Calculated properties

Compound, Case, Theory, Remark, Result
"substrate-free ZrO2 film 2 cation layers thick, cut parallel to the (101) plane of the tetragonal P42/nmc crystal", "bare slab, Miller indices for a 3.6 × 3.6 × 5.2 Å cell", one-shot HSE06 on r2SCAN+rVV10 orbitals and geometries, not checked against measurements; the k-mesh can miss a band edge, two-surface average ionization energy (IE) 7.88 eV; electron affinity E_vac − EC (avg. of both sides) 2.31 eV; theoretical E_gap (counting any surface states) 5.6 eV
vacuum-separated Hf0.5Zr0.5O2 (211) slab containing 5 cation planes and constructed from the antipolar orthorhombic structure (space group Pbca), "indexed with a = 10.0 Å, b = 5.2 Å, c = 5.1 Å, alternating Hf/Zr layers, coverage of 4 H2O per 90 Å² surface cell on each side", r2SCAN+rVV10, the same calculation in HSE06 missed its lab check; sensitive to the arrangement of H; the k-mesh can miss a band edge, "ionization energy from the bulk VBM at the surface with the higher vacuum level 6.80 eV; IP (bulk VBM, lower-vacuum-level side) 6.43 eV"
"free-standing HfO2 slab (parent phase: polar orthorhombic Pca21, orientation: (101), cation layers: 8)", "polar c direction, ε∥ = -1.5% (biaxial), each 35 Å² cell carrying 1 extra OH⁻ on its positive surface and 1 extra H⁺ on its negative surface", HSE06 on r2SCAN+rVV10 geometries, this method missed its lab check; sensitive to the arrangement of H; the k-mesh can miss a band edge, ionization energy (IE) from the bulk VBM at the face with positive polarization charge 7.11 eV; ionisation energy from the bulk band edge (polarisation's negative face) 6.91 eV